We ran HSEsol on RuCo2PtRh2Al6 [Pmm2] and found that its volume is 12 Å³/atom.
When InAl3P2SbAs [Cm] ((100) biaxial strain, ε∥ = +2%, ε⊥ = 0) is calculated with optPBE-vdW, the hole mass (harmonic mean over directions) is 0.218 m_e.